the post-reaction complex of the ligand exchange Hf(CH3)3F + Al(CH3)3 → Hf(CH3)4 + Al(CH3)2F in the gas phase (total electron spin 0) was studied in PBE0-D3(BJ)//ωB97X-D3(BJ) (remark: not checked against measurements), where its enthalpy change from the free reactants at 298 K equals -73.9 kJ mol⁻¹.

Within r²SCAN-D4//ωB97X-D3(BJ), the reactant complex of the gas-phase addition Nb((CH3)3CN)(N(CH3)2)3 + CH3OH → Nb((CH3)3CNH)(N(CH3)2)3(CH3O) (singlet) (remark: not checked against measurements) is found to have an enthalpy change from the free reactants at 298 K of -30.5 kJ mol⁻¹.

the reactant complex of the gas-phase addition Mo((CH3)3CN)2(N(CH3)2)2 + CH3OH → Mo((CH3)3CNH)((CH3)3CN)(N(CH3)2)2(CH3O) (total electron spin 0) was studied in PW6B95-D3(BJ)//ωB97X-D3(BJ) (remark: not checked against measurements), where its enthalpy change from the free reactants at 298 K equals -25.4 kJ mol⁻¹.

the reactant complex of the gas-phase ligand exchange Ta(CH3)3Cl2 + SiH3N(CH3)2 → Ta(N(CH3)2)(CH3)3Cl + SiH3Cl (singlet) was studied in ωB97M-V//ωB97X-D3(BJ) (remark: not checked against measurements), where its enthalpy change from the free reactants at 298 K equals -24.4 kJ mol⁻¹.

the reactant complex of the gas-phase oxidative addition NbHCp2 + N2H4 → NbH(NH2)2Cp2 (spin multiplicity 3) was studied in PW6B95-D3(BJ)//ωB97X-D3(BJ) (remark: not checked against measurements), where its enthalpy change from the free reactants at 298 K equals -20.3 kJ mol⁻¹.